| Compound | Symmetry | Theory | Magnetic moment [μ_B/atom] |
|---|---|---|---|
| Sn4CaTe5 | I4/m | r²SCAN+rVV10 | 0.0 |